| compound | case | method | remark | result |
|---|---|---|---|---|
| a-InGaZnO$_4$ (low density, 4.75 g/cc) | O atom (neighbours Zn at 1.96 Å (which has 3 O), Zn at 2.03 Å (4 O), In at 2.18 Å (6 O), In at 2.37 Å (4 O); 3.49 Å from the defect) at an O vacancy (charge +1; the missing O was bonded to 3 In; nearest metals In at 2.0 Å, In at 2.3 Å, In at 2.4 Å, Ga at 3.3 Å and Ga at 3.7 Å) | HSE06 on r2SCAN geometries | a learned potential made the glass; this form is never the stable one in HSE06 | net s spin on the atom (in its PAW sphere) 0.008 electrons; net p spin on the atom (in its PAW sphere) 0.068 electrons |
| amorphous Ga$_2$O$_3$ | Ga atom (neighbours O at 1.84, 1.89, 1.91 and 1.94 Å; nearest metal Ga at 2.72 Å; 1.71 Å from the defect) at an O vacancy (charge +1; the missing O was bonded to 3 Ga; nearest metals Ga at 1.7 Å, Ga at 1.7 Å, Ga at 2.5 Å, Ga at 3.1 Å and Ga at 3.1 Å) | r²SCAN | a learned potential made the glass; this form is never the stable one in HSE06 | net s spin on the atom (in its PAW sphere) 0.042 electrons; net p spin on the atom (in its PAW sphere) 0.048 electrons; net d spin on the atom (in its PAW sphere) 0.018 electrons |
| amorphous 1:3:6 indium-gallium-zinc oxide | Zn atom (neighbours O at 1.88, 1.95, 1.99 and 2.14 Å; nearest metal Zn at 2.82 Å; 2.38 Å from the defect) at an O vacancy (charge +1; the missing O was bonded to 2 Ga and 2 Zn; nearest metals Ga at 1.9 Å, Zn at 2.4 Å, Zn at 2.4 Å, Ga at 2.7 Å and Ga at 3.5 Å) | r²SCAN | a learned potential made the glass; this form is never the stable one in HSE06 | net s spin on the atom (in its PAW sphere) 0.001 electrons; net p spin on the atom (in its PAW sphere) 0.001 electrons; net d spin on the atom (in its PAW sphere) 0.007 electrons |